{"formula": "α-beryllium chloride", "case": "-1% biaxial strain in the (100) plane", "xc": "rVV10", "harmonic average of the effective mass of holes over crystal directions [m₀]": 2.822, "ΔE vs. the undeformed cell [meV per atom]": 0.655, "⟨σ∥⟩ (tension positive) [GPa]": -0.490}